DFT results

According to DFT (r2SCAN), tetragonal GaCu2Li4Ge (No. 115) has a reflectance dip wavelength of 420 nm and a reflectance R(λ_dip) of 9 %.
According to DFT (r2SCAN), orthorhombic AlAuEu (No. 62) has a net magnetization of 0.00 μB/atom.